Computed values

With DFT (PBEsol), we obtain for a nanosheet of Hf₂SSe₂Te (ε_biax = -1.6% in plane) (remark: doubtful) an electron work function of 4.9 eV.
With DFT (PBEsol), we obtain for a sheet of NbSnS4 an electron work function of 6.1 eV.
With DFT (PBE), we obtain for a nanosheet of NbSeTe (lattice parameters set to ReSeTe values) an electron work function of 4.8 eV.
Calculations on a nanosheet of GaHgSSe with DFT-LDA (remark: doubtful) yield an electron work function of 6.0 eV.
With DFT (r2SCAN), we obtain for a nanosheet of TiTaZr₂Se₈ (remark: doubtful) an electron work function of 5.2 eV.
Calculations on a sheet of PdNb2Te6 (-1.5% biaxial strain in its plane) with DFT (r2SCAN) yield an electron work function of 4.8 eV.
Calculations on a nanosheet of TiS₂ (lattice parameters set to VS₂ values) with DFT (r2SCAN) (remark: doubtful) yield an electron work function of 5.8 eV.
Calculations on a nanosheet of ReMoS₄ with rSCAN yield an electron work function of 4.6 eV.